Calculations on orthorhombic Be2CaBa3N4 (Amm2, orthorhombic) with r2SCAN yield a hole conductivity effective mass (directional harmonic mean) of 0.747 m₀ and an ω_max(Γ) of the simulation cell of 1239 1/cm. Calculations on tetragonal lithium gallium disulfide (I-42d, tetragonal) with PBEsol yield a hole conductivity effective mass (directional harmonic mean) of 0.582 m₀, a polycrystalline shear modulus in the Voigt-Reuss-Hill approximation of 21.60 GPa, a Hill-averaged Young's modulus of 56.19 GPa, a C11 of 66.18 GPa and a C12 of 30.61 GPa. With PBEsol+D3(BJ), we obtain for In2GaAlSbP3 (P1) a hole conductivity effective mass (directional harmonic mean) of 0.142 m₀. With r2SCAN, we obtain for monoclinic ScSb2SeS3Br (Cm, monoclinic) a hole conductivity effective mass (directional harmonic mean) of 0.512 m₀, an ω_max(Γ) of the simulation cell of 303.3 1/cm and a ΔE_mix vs. C2/m ScSb2S4Br and C2/m ScSb2Se4Br of -8.056 meV/atom. With r2SCAN-L, we obtain for tetragonal Y2SiMoO8 (I-4, tetragonal) (remark: doubtful) a hole conductivity effective mass (directional harmonic mean) of 4.403 m₀. With HSE06, we obtain for Ag4Sn2Se3STe2 (P1) a hole conductivity effective mass (directional harmonic mean) of 0.249 m₀ and a ΔE_mix vs. Cmc21 Ag2SnSe2Te and Cmc21 Ag2SnS2Te of 0.117 meV/atom. Calculations on SrPbSn2O6 (R3) with LDA yield a hole conductivity effective mass (directional harmonic mean) of 1.614 m₀. With AM05, we obtain for TaIrGe (F-43m) a hole conductivity effective mass (directional harmonic mean) of 0.647 m₀. Calculations on orthorhombic GaAl2ScN4 (Pmm2, orthorhombic) with r2SCAN (remark: doubtful) yield a hole conductivity effective mass (directional harmonic mean) of 0.893 m₀. Calculations on tetragonal GeSi9 (I-4, tetragonal) with LDA yield a hole conductivity effective mass (directional harmonic mean) of 0.210 m₀. Calculations on tetragonal K3RbPo2 (P-4m2, tetragonal) with HLE17 (remark: doubtful) yield a hole conductivity effective mass (directional harmonic mean) of 3.546 m₀. Calculations on orthorhombic HgLi2SiS2Se2 (Fmm2, orthorhombic) with PBEsol (remark: doubtful) yield a hole conductivity effective mass (directional harmonic mean) of 0.970 m₀. Calculations on Ba3Bi2Se6 (R-3m) with rVV10 yield a hole conductivity effective mass (directional harmonic mean) of 0.801 m₀, a polycrystalline shear modulus in the Voigt-Reuss-Hill approximation of 20.86 GPa, a Hill-averaged Young's modulus of 53.26 GPa, a C11 of 70.70 GPa and a C12 of 22.29 GPa. Calculations on trigonal Zn2MgF6 (P-31m, trigonal) with r2SCAN yield a hole conductivity effective mass (directional harmonic mean) of 2.236 m₀. Calculations on tetragonal Zn4BeSTe4 (I-4, tetragonal) with PBEsol yield a hole conductivity effective mass (directional harmonic mean) of 0.255 m₀, a polycrystalline shear modulus in the Voigt-Reuss-Hill approximation of 28.88 GPa, a Hill-averaged Young's modulus of 74.07 GPa, a C11 of 88.94 GPa and a C12 of 37.06 GPa. Calculations on Sc2In2Y3N7 (R3m) with PBEsol yield a hole conductivity effective mass (directional harmonic mean) of 0.588 m₀, a polycrystalline shear modulus in the Voigt-Reuss-Hill approximation of 106.8 GPa, a Hill-averaged Young's modulus of 268.1 GPa, a C11 of 349.0 GPa and a C12 of 109.5 GPa.